reduced-density amorphous InGaZnO₄ (ρ = 5.53 g cm⁻³), Zn atom (bonded to 4 O; 3.97 Å from the defect) at interstitial H (charge +1; as a hydroxyl; nearest metals In at 2.6 Å, In at 2.6 Å, Zn at 2.8 Å, Ga at 3.0 Å and Ga at 3.0 Å) by DFT-r2SCAN (remark: not checked against measurements; a learned potential made the glass; without the cell's charged background, about 0.2 eV higher per unit of positive charge; with the core hole its sign may differ) → initial-state Zn 1s binding-energy shift (relative to its element's mean in the defect-free film) 0.26 eV, initial-state Zn 1s binding-energy shift (relative to the same atom without the defect) 0.08 eV